Simulation summary

crystal, symmetry, method, net spin moment [μB per atom]
VNi3B5, Cmcm, r²SCAN, 0.0
cubic zirconium nickel silicide Zr6Ni16Si7, Fm-3m, r²SCAN, 0.0
maricite sodium manganese orthophosphate, Pnma, r²SCAN, 0.0
rhombohedral CaHgSn intermetallic, R3m, r2SCAN+rVV10, 0.0
tetragonal lutetium cobalt phosphide LuCo4P3, P4/mmm, GGA-PBE, 0.0
rhombohedral GeOS, R-3, r²SCAN, 0.0
tetragonal thallium magnesium fluoride Tl3Mg2F7, I4/mmm, r²SCAN, 0.0
orthorhombic manganese palladium fluoride MnPdF4, Cmmm, r2SCAN+U, 1.2